Calculated properties

## GaZnAgSe3(010) surface (space group No. 8), 6.0 Å thick
PBEsol+D3(BJ) results
ionization energy: 5.62 eV

## AgLaCs2I6, (10-10)-oriented film, ~7 Å thick, outermost I replaced by Cl
PBEsol results
ionization energy: 5.11 eV